PET-OMat-S (machine-learned potential) gives Nb5MoSi2 [P-4m2, tetragonal] a bulk elastic modulus of 178 GPa.
MACE-MPA-0 (machine-learned potential) predicts that CoNi4Ru2Al4 [P3m1, trigonal] (shear strain of +1.5% between the [11-20] and [1-100] directions) has an energy relative to the unstrained structure of 0.478 meV/atom and a shear component of the stress tensor of 0.784 GPa.
r2SCAN predicts that Y4Ir3Au [P4/mmm, tetragonal] (P = 3 GPa) (remark: doubtful) has a DOS within ~0.2 eV of EF of 0.373 states/eV per atom.
r2SCAN predicts that SrLaGa8 [C2/m, monoclinic] (+1.5% biaxial strain parallel to (001)) has a calculated Eg of 0.00 eV.
In experiments on SiO2 (phase not stated), the band gap is 8.8 eV. vdW-DF-C09 predicts that moganite (SiO2) [C2/c] has a calculated Eg of 5.87 eV.
HSE06 predicts that Cs2Ag3I2Br3 [C2/m] has a calculated Eg of 3.49 eV.
LDA gives FeCo2Ni [I-4m2, tetragonal] (-1.6% biaxial strain parallel to (001)) an element-resolved orbital moment for the most magnetic element of 0.053 μB, an energy relative to the unstrained structure of 4.935 meV/atom and a mean biaxial stress (tension positive) of -5.027 GPa.
PBEsol+DMFT gives OsFeP2 [P21/m, monoclinic] a highest long-lived on-site d-electron moment in the paramagnetic (PM) phase of 0.219 μB, a maximum short-time (τ = 0) d-shell moment of 1.622 μB and a quasi-particle mass in units of the bare band mass of 1.229.
r2SCAN predicts that AuCu3 [I4/mmm] (+4.5% uniaxial strain along [001], other dimensions held) has a DOS within ~0.2 eV of EF of 0.276 states/eV per atom, a mean carrier speed at the Fermi energy of 10.86 10⁵ m/s and a σ (uniaxial, tension positive) of 7.802 GPa.
HSE06 gives AgAlSiTe4 [I-4] an electron band mass of 0.47 m_e.
PBEsol+SOC predicts that Sr2VO3 [C2/m] has a maximum spin magnetic moment on a single atom of 2.315 μB and a maximum absolute local orbital moment of 0.029 μB.
WC predicts that PbH3BrClF [Pnma, orthorhombic] (P = 4 GPa) has an electron band mass of 0.83 m_e.
PET-MAD-S 1.6 (machine-learned potential) predicts that hexaindium heptasulfide [P21/m, monoclinic] (+0.8% [010] uniaxial strain) has an energy relative to the unstrained structure of 0.362 meV/atom and a σ (uniaxial, tension positive) of 0.607 GPa.
PBEsol gives Mg4ZnSe2Te3 [Cm, monoclinic] an E_f of -0.85 eV/atom.
SevenNet-0+D3(BJ) (machine-learned potential) gives rubidium lead trichloride [R-3, rhombohedral] (+1.6% biaxial strain parallel to (11-20)) a volume of 35.0 A^3/atom.
r2SCAN predicts that Zr2Co2Cu [C2/c, monoclinic] has a volume of 15.3 A^3/atom.
PBEsol gives Ti2CrPt9 [P4/mmm, tetragonal] (-3% biaxial strain parallel to (110)) a lattice parameter along the a axis of 3.890 Å, a c-axis length of 11.32 Å, a calculated density of 18.49 g cm⁻³, an average nearest-neighbour interatomic distance of 2.666 Å, a minimum first-shell distance around Pt of 2.666 Å and a longest Pt bond length in the first coordination shell of 2.833 Å.
GFN1-xTB (tight binding) predicts that boron nitride [P-6m2, hexagonal] (+3% [1-100] uniaxial strain) has an energy relative to the unstrained structure of 19.20 meV/atom and a σ (uniaxial, tension positive) of 21.91 GPa.
SCAN predicts that NiSeTe [P213, cubic] (remark: doubtful: it includes the strain energy of another functional's geometry) has an E_f of -0.20 eV/atom.
HSE06 gives MnPt4CoNi3 [Imm2, orthorhombic] (+3% (001) biaxial strain, out-of-plane dimension fixed) a calculated Eg of 0.00 eV.
r2SCAN gives HfFeAl5 [P4/mmm, tetragonal] (-3.6% biaxial strain parallel to (110)) (remark: doubtful: the average over energy may be far from the value at the Fermi level itself, and can even change the other way) a DOS within ~0.2 eV of EF of 0.345 states/eV per atom.
PBEsol gives FeCo4Pt [F-43m, cubic] (lattice fixed to that of NbCo4Pt) a calculated Eg of 0.00 eV.
r2SCAN gives MnZn3Te4 [R3m, rhombohedral] (++− spin pattern) a maximum spin magnetic moment on a single atom of 4.253 μB and a relative total energy (ferromagnetic start = 0) of -7.665 meV per Mn atom.
PET-OMat-S (machine-learned potential) predicts that Hf3TiPt6 [Amm2, orthorhombic] (+1% (001) biaxial strain, out-of-plane dimension fixed) has an energy relative to the unstrained structure of 4.422 meV/atom and a mean biaxial stress (tension positive) of 3.967 GPa.